MACE-MPA-0 (machine-learned potential) predicts that FeNiB2(010) (space group Amm2, orthorhombic) (8.8 Å slab) has a surface energy σ of 2.65 J m⁻².